Calculated properties

Within WC, the (100) surface of FeBi2F8 (C2/m) (film 9.3 angstroms in thickness) (remark: doubtful: the gap is so narrow that the bands may be crossed or inverted) is found to have a calculated band gap of 0.05 eV. Ca4GeTe4Se (I4) was studied in PET-OMAD-S (machine-learned potential), where its formation energy equals -1.38 eV/atom.